DFT results

crystal	symmetry	functional	result
MnSbO2F	#9	r2SCAN+U	maximum altermagnetic spin splitting 0.17 eV; energy by which the lowest altermagnetic ordering is favored over its best non-AM competitor 5.9 meV per magnetic atom
rutile manganous fluoride	#136	r2SCAN+U	maximum altermagnetic spin splitting 0.24 eV; average AM spin splitting 0.058 eV; energy by which the lowest altermagnetic ordering is favored over its best non-AM competitor 5.2 meV per magnetic atom
Mn2CoH5	#107	r²SCAN	maximum altermagnetic spin splitting 0.41 eV; average AM spin splitting 0.132 eV; energy by which the lowest altermagnetic ordering is favored over its best non-AM competitor 36.2 meV per magnetic atom
NiRuSe4	#14	r²SCAN	maximum altermagnetic spin splitting 0.43 eV; average AM spin splitting 0.081 eV; energy by which the lowest altermagnetic ordering is favored over its best non-AM competitor 22.0 meV per magnetic atom
BaFeON	#24	r2SCAN+rVV10	maximum altermagnetic spin splitting 0.26 eV; average AM spin splitting 0.062 eV; energy by which the lowest altermagnetic ordering is favored over its best non-AM competitor 44.1 meV per magnetic atom
tungsten(V) oxytrichloride	#5	r2SCAN+U+rVV10	maximum altermagnetic spin splitting 0.24 eV; average AM spin splitting 0.073 eV; energy by which the lowest altermagnetic ordering is favored over its best non-AM competitor 0.0 meV per magnetic atom
CuMoF4	I41md	r2SCAN+U	maximum altermagnetic spin splitting 0.05 eV; average AM spin splitting 0.005 eV; energy by which the lowest altermagnetic ordering is favored over its best non-AM competitor 2.8 meV per magnetic atom
Co2O(PO4)	#62	r2SCAN+U	maximum altermagnetic spin splitting 0.12 eV; average AM spin splitting 0.015 eV; energy by which the lowest altermagnetic ordering is favored over its best non-AM competitor 16.6 meV per magnetic atom
manganese monosulfide	#194	r²SCAN	maximum altermagnetic spin splitting 0.87 eV; average AM spin splitting 0.205 eV; energy by which the lowest altermagnetic ordering is favored over its best non-AM competitor 26.5 meV per magnetic atom
MgMnF4	#109	r2SCAN+U+rVV10	maximum altermagnetic spin splitting 0.26 eV; average AM spin splitting 0.061 eV; energy by which the lowest altermagnetic ordering is favored over its best non-AM competitor 4.3 meV per magnetic atom
Fe2(AsO4)Cl	I41/a	r2SCAN+U	maximum altermagnetic spin splitting 0.57 eV; average AM spin splitting 0.201 eV; energy by which the lowest altermagnetic ordering is favored over its best non-AM competitor 9.4 meV per magnetic atom
LiCoF4	I41md	r²SCAN	maximum altermagnetic spin splitting 0.62 eV; average AM spin splitting 0.035 eV; energy by which the lowest altermagnetic ordering is favored over its best non-AM competitor 14.4 meV per magnetic atom
Ba2La2Cu2ZnSiO10	#41	r²SCAN	maximum altermagnetic spin splitting 0.24 eV; average AM spin splitting 0.059 eV; energy by which the lowest altermagnetic ordering is favored over its best non-AM competitor 5.1 meV per magnetic atom
SrCuF5	#15	r²SCAN	maximum altermagnetic spin splitting 0.11 eV; average AM spin splitting 0.023 eV; energy by which the lowest altermagnetic ordering is favored over its best non-AM competitor 0.1 meV per magnetic atom
InOsO4	#113	r²SCAN	maximum altermagnetic spin splitting 0.34 eV; average AM spin splitting 0.064 eV; energy by which the lowest altermagnetic ordering is favored over its best non-AM competitor 5.0 meV per magnetic atom
MnFe2O2F4	P42/mnm	r2SCAN+U+rVV10	maximum altermagnetic spin splitting 0.48 eV; average AM spin splitting 0.182 eV; energy by which the lowest altermagnetic ordering is favored over its best non-AM competitor 18.2 meV per magnetic atom